Simulation summary

According to r2SCAN, an ordered alloy with B on 1 of 4 Al sites in aluminum nitride (AlN) (No. 186) (wz-Al₃BN₄, charge-neutral, SG Cm, B in fully occupied (0001) layers, shear loading on (101̄0) along [1̄21̄0], remaining stresses relaxed) (remark: the cell distorts with no load, and only one orientation of that was followed; B has broken a bond, so the cell is no longer wurtzite) has a strain normal to the plane (at 1.4% shear strain) of 0.0 %, a strain normal to the plane (at 3.5% shear strain) of 0.1 %, a strain normal to the plane (at 7% shear strain) of 0.3 %, a strain normal to the plane (at 10.5% shear strain) of 0.6 %, a strain normal to the plane (at 14% shear strain) of 0.9 % and a strain normal to the plane (at 17.5% shear strain) of 1.2 %.